Computed values

Task: estimate the r2SCAN meta-GGA result for Al-doped 4H-SiC (P6₃mc, 3.0×10²¹ cm⁻³, 6.25% of C sites substituted) (ordered neutral h-site dopants, 4 Si neighbors, undoped-host lattice (r2SCAN), site sym. 3m, w/o SOC) (remark: not checked against measurements; another form is close in energy, and other methods may prefer it; one dopant per cell can't show mixed charge states).
Answer: number of free carriers each dopant contributes to the host bands 0.00

Q: What does HSE06 on r2SCAN geometries give for N-substituted diamond (Fd-3m, N/(N+C) = 0.781%, N content 1.4×10²¹ cm⁻³) (periodic dopant array, charge state q = 0, cell fixed to the undoped r2SCAN lattice, local symmetry 3m, no SOC) (remark: not checked against measurements; one dopant per cell can't show mixed charge states)?
A: The number of free carriers each dopant contributes to the host bands is 0.00.

Task: estimate the TASK on r2SCAN geometries result for Ge (Fd-3m) with Pb on 1.56% of the Ge sites (6.8×10²⁰ cm⁻³) (periodic array of neutral dopants, at the undoped r2SCAN lattice, no spin-orbit coupling, conduction band edge taken at L) (remark: not checked against measurements).
Answer: number of free carriers each dopant contributes to the host bands 0.00

Q: What does r2SCAN meta-GGA give for Sn-substituted 3C-SiC (F-43m) at a doping level of 1.8×10²¹ atoms/cm³ (3.7% of Si lattice positions) (neutral dopants in a periodic supercell, undoped r2SCAN lattice parameters, without SOC) (remark: not checked against measurements)?
A: The number of free carriers each dopant contributes to the host bands is 0.00.